DFT results

amorphous gallium-zinc oxide (2:1 Ga:Zn), O atom (bonded to 3 Ga; 3.50 Å from the defect) at an O vacancy (charge 0; the missing O was bonded to 2 Ga and 1 Zn; nearest metals Ga at 1.4 Å, Ga at 1.6 Å, Zn at 2.4 Å, Ga at 3.1 Å and Ga at 3.3 Å)
functional: r2SCAN
remark: such values missed their lab check; a learned potential made the glass
¹⁷O quadrupole coupling constant (C_Q): 5.22 MHz
asymmetry parameter of the nuclear quadrupole interaction: 0.15

amorphous InGaZnO_x (In/Ga/Zn molar ratio 1/4/1), O atom (bonded to 1 In and 2 Ga; 3.45 Å from the defect) at interstitial H (charge +1; as a hydroxyl; nearest metals Ga at 2.4 Å, Ga at 2.4 Å, Ga at 2.7 Å, In at 3.1 Å and Ga at 3.1 Å)
functional: HSE06 on r2SCAN geometries
remark: such values missed their lab check; a learned potential made the glass
¹⁷O quadrupole coupling constant (C_Q): 5.73 MHz